At the DFT-PBEsol level, a Fe_Co center in CaCo2SiP in I4mm (1/10 substitution) shows a density of states within about 0.4 eV of the Fermi level of 0.587 states/eV per atom.

At the DFT-HSE06 level, ordered ZnGa1.5Al0.25In1.25 in C2/m (remark: doubtful: it includes the strain energy of another functional's geometry) shows a formation energy of 0.11 eV/atom.

At the BEEF-vdW level, a (11-20)-oriented MgO surface in P63mc (8.1 Å thick layer) shows an electron affinity of 2.96 eV. As measured, MgO (rocksalt, Fm-3m) has an electron affinity of 0.85 eV (300 K).

According to MEAM (force field), Ti2Al3 in Fmmm has a volume of 16.5 Å³/atom.